DFT results

Cu1 I1, sheet | HISS | ionization energy: 5.94 eV
tetragonal B2 V3 (#127), Ag_V center (6-fold site), 1 in 18 | rVV10 (remark: doubtful: it includes the strain energy of another functional's geometry) | substitutional energy: 4.80 eV